crystal  system  method  remark  result
interphase-boundary diffusion of H along coincidence-matched Mo(110)/β-Si3N4(0001)  matched at 15:2 surface cells, rotated by 19.5°, Si3N4 strained by 3.6% and 1.5%  RPBE  the same calculation in r2SCAN missed its lab check; an idealized interface  substitutional H energy relative to the most stable H site there 1.00 eV; interstitial H energy relative to the most stable H site there 0.00 eV
gaseous YC14H19O in the saturated vapor over solid Y2(OtBu)2(C5H5)4  molecular crystal, space group P21/c, 2 formula units per primitive cell, hypothetical packing copied from the Er analogue  r²SCAN+rVV10//rev-vdW-DF2  the same calculation in rev-vdW-DF2 missed its lab check on differences between like compounds; melting and decomposition are ignored; a very soft mode may overstate the entropy and pressure  gas-phase mole fraction at the 1 Torr saturation temperature 0.95
amorphous oxide with a metal composition of In:Ga:Zn = 2:1:1  O atom (neighbours Zn at 1.91 Å (which has 4 O), In at 2.09 Å (5 O), In at 2.16 Å (6 O), Ga at 2.31 Å (4 O); 2.34 Å from the defect) at an O vacancy (charge 0; the missing O was bonded to 1 In, 1 Ga and 2 Zn; nearest metals In at 1.5 Å, Ga at 1.8 Å, Zn at 1.8 Å, Zn at 2.8 Å and Ga at 3.7 Å)  r²SCAN with a full core hole  such values missed their lab check; a learned potential made the glass  O K-edge XANES onset shift (same atom, with defect minus without) -0.50 eV; shift of the intensity-weighted mean energy of the O K-edge absorption vs. the same atom with the defect absent -0.38 eV
reaction Ti(CH2)(CH3)Cp2* → Ti(CH3)Cp2* + CH2* on Si-terminated C49-TiSi2(021) (axes a < c < b)  -  RPBE//rev-vdW-DF2  this method puts whole depositions too far uphill  ΔE_rxn (species adsorbed separately) 0.05 eV